Simulation summary

Compound & Symmetry & Case & Theory & IP [eV] \\
\hline
SrSnSe₂ (112̄0) surface & R3̄m & slab thickness = 4.4 Å & DFT (PBEsol) & 4.49 \\